First-principles data

[r²SCAN+rVV10] AuCuK4Sb2 (C2/m, no. 12): energy separation between the two highest valence bands = 0.42 eV
[r²SCAN+rVV10] Cr4AlLiTe8 (F-43m, no. 216): m_e* (DOS) = 0.53 m_e, effective density of states in the conduction band at 300 K = 9.7e+18 per cm³, gap to the next-higher conduction band in the same spin channel = 0.00 eV, E_CBM(opposite spin) − E_CBM = 0.02 eV, effective mass of holes = 1.1 m_e, valence band DOS mass = 1.5 m_e
[r2SCAN meta-GGA] Y2PdAs2 (P63mc): average Bader charge of Y = 1.81 e, average Bader charge of Pd = -0.78 e, average Bader charge of As = -1.43 e
[r2SCAN meta-GGA] Rb2CaThO4 (P2/m): Th quadrupolar coupling magnitude = 4085 MHz, Th NQR frequency ν_NQR (highest line) = 1220 MHz